hexagonal La2Cu2GeSn (11-20) (space group #187), 6.6 Å slab by DFT-PBEsol -> surface energy 1.33 J/m2
monoclinic Al5Cu4Co (100) (space group #12), 20.0 Å slab by DFT-HSE06 (remark: doubtful: it includes the strain energy of another functional's geometry) -> surface energy 1.65 J/m2
trigonal AlCu2 (10-10) (space group #164), 7.1 Å slab by PET-MAD-S 1.6 (machine-learned potential) (remark: doubtful: the cells may differ in a second way, such as a distortion that only some of them made, so their differences needn't come from the stated change) -> surface energy 1.62 J/m2
monoclinic ZnCu2SiO4 (010) (space group #12), 4.2 Å slab by DFT-PBEsol -> surface energy 1.07 J/m2
rhombohedral CuS2 (10-10) (space group #166), 8.4 Å slab by DFT-PBEsol (remark: doubtful: the cells may differ in a second way, such as a distortion that only some of them made, so their differences needn't come from the stated change) -> surface energy 0.42 J/m2
KAcSeTe (space group R3m), (11-20) surface, 4.6 Å film by DFT-HSE06 -> surface energy 0.44 J/m2
Sc5Rh4Sn (space group P4/mmm), (110) surface, 8.9 Å film by DFT-r2SCAN -> surface energy 1.54 J/m2
trigonal SnAlBaH (11-20) (space group #156), 11.4 Å slab by DFT-r2SCAN -> surface energy 0.78 J/m2
Nb2Ru6B (space group Fm-3m), (111) surface, 18.2 Å film by r²SCAN+D3(BJ)-ATM -> surface energy 3.12 J/m2
orthorhombic Ni3V2 (001) (space group #63), 4.1 Å slab by DFT-r2SCAN (remark: doubtful: it includes the strain energy of another functional's geometry) -> surface energy 2.40 J/m2
monoclinic ZnHgCdS3 (100) (space group #4), 12.0 Å slab by DFT-HSE06 -> surface energy 0.29 J/m2
orthorhombic Al3In2Sb5 (010) (space group #44), 11.1 Å slab by PET-MAD-S 1.6 (machine-learned potential) -> surface energy 0.49 J/m2
orthorhombic ZnCd4S4Se (010) (space group #44), 8.1 Å slab by DFT-PBEsol -> surface energy 0.40 J/m2
hexagonal GaZn2Rh (0001) (space group #194), 15.8 Å slab by DFT-r2SCAN -> surface energy 1.13 J/m2
tetragonal Cu5ZrSc4 (101) (space group #123), 12.6 Å slab by r²SCAN+rVV10 (remark: doubtful: it includes the strain energy of another functional's geometry) -> surface energy 1.96 J/m2
HfFeGe (space group I4/mmm), (001) surface, 6.6 Å film by optB86b-vdW (remark: doubtful: it includes the strain energy of another functional's geometry) -> surface energy 1.90 J/m2
cubic AuSr6Ba2 (111) (space group #225), 7.0 Å slab by PET-OMat-S (machine-learned potential) -> surface energy 0.19 J/m2
Na3BrI2 (space group Immm), (010) surface, 9.4 Å film by rSCAN (remark: doubtful: it includes the strain energy of another functional's geometry) -> surface energy 0.13 J/m2
ThCr2Si2-type Ru2BaAs2 (101) (space group #139), 11.8 Å slab by PET-OMAD-S (machine-learned potential) -> surface energy 1.34 J/m2
orthorhombic PdLa3Ge3 (010) (space group #44), 10.8 Å slab by PET-OMat-S (machine-learned potential) -> surface energy 1.01 J/m2
orthorhombic Hf3MgN (110) (space group #63), 9.4 Å slab by PET-OMAD-S (machine-learned potential) -> surface energy 1.95 J/m2
tetragonal AuNb8 (100) (space group #139), 9.7 Å slab by DFT-HSE06 (remark: doubtful: it includes the strain energy of another functional's geometry) -> surface energy 2.99 J/m2
rhombohedral Co4Ir3 (11-20) (space group #160), 3.9 Å slab by DFT-r2SCAN -> surface energy 2.66 J/m2
Cr3C (space group Pnma), (001) surface, 8.9 Å film by MACE-MPA-0 (machine-learned potential) -> surface energy 3.28 J/m2
monoclinic CoZr2Ge (001) (space group #11), 13.7 Å slab by HISS (remark: doubtful: it includes the strain energy of another functional's geometry) -> surface energy 1.76 J/m2
trigonal Rh2RuZr3 (10-10) (space group #164), 11.9 Å slab by r²SCAN+rVV10+SOC (remark: doubtful: it includes the strain energy of another functional's geometry) -> surface energy 2.07 J/m2
CuIn3 (space group P21/m), (010) surface, 3.9 Å film by DFT-r2SCAN -> surface energy 0.84 J/m2
tetragonal Ti3Sb (101) (space group #140), 9.3 Å slab by DFT-PBEsol -> surface energy 1.66 J/m2
tetragonal Zn4Ag4Au5 (110) (space group #87), 21.3 Å slab by SG4 (remark: doubtful: it includes the strain energy of another functional's geometry) -> surface energy 1.19 J/m2
Mg4NbRh5 (space group P4/mmm), (110) surface, 8.8 Å film by HSE12 (remark: doubtful: it includes the strain energy of another functional's geometry) -> surface energy 1.79 J/m2
trigonal YLi3As2 (10-10) (space group #164), 10.9 Å slab by r²SCAN+SOC -> surface energy 1.25 J/m2
monoclinic AlInS2 (100) (space group #5), 5.0 Å slab by DFT-r2SCAN -> surface energy 0.14 J/m2